Calculated properties

| crystal | space group | case | method | result |
|---|---|---|---|---|
| Ga2InLa4(10-11) slab | R-3m, no. 166 | 8.9 Å film | r2SCAN meta-GGA | work function 2.84 eV |
| MoSi2-type Al2Os(110) slab | - | 8.9 Å film | DFT-LDA | work function 4.62 eV |
| AlPu3 | P4mm, no. 99 | In at the Al position, 1 in 8 | GGA-PBEsol | lattice constant a 4.560 Å; lattice constant c 3.819 Å; mean distance from the doped site to its 14 nearest neighbours 3.238 Å; change in volume per atom 1.693 % |
| HgRb2GeSe4(001) slab | I-42m, no. 121 | 17.3 Å film | GGA-PBEsol | work function 5.20 eV |
| Ni2NbSi2 | I4/mmm, no. 139 | Cu at the Ni position, 1 in 10 | DFT-LDA | density of states within about 0.4 eV of the Fermi level 0.500 states/eV per atom |
| Pt2Te3 | R-3c, no. 167 | Pb at the Pt position, 1 in 12 | r2SCAN meta-GGA | density of states within about 0.4 eV of the Fermi level 0.498 states/eV per atom |
| Nb5Mo | Cmmm | (010) surface, 20.5 Å film | SG4 | theoretical band gap 0.00 eV |
| Y3LaAs4 | Cmmm, no. 65 | neutral antisite Y on the La sublattice, 32-atom cell | r2SCAN meta-GGA | density of states within about 0.4 eV of the Fermi level 0.081 states/eV per atom |